Calculated properties

Within r2SCAN+rVV10, the etch step H(g) → H (on the site's own Ge), with the surface's Ge-Ge (the named bond) parted (the first reaction of H• near the Ge-Ge back bond of (*Ge)2GeH2; once the site has reacted with 1 H2) on Ge(111):H (1 H per top Ge) (A_cell = 1.25 nm²) is found to have a r(Ge–H) (newly formed bond, product) of 1.54 Å.